Computed values

We ran PBEsol+D3 on a neutral Li-on-Si antisite in lithium metasilicate (Li₂SiO₃) (Cmc2₁) (48-atom cell, from the pure elements) (remark: doubtful: it includes the strain energy of another functional's geometry) and found that its defect formation energy is 9.62 eV.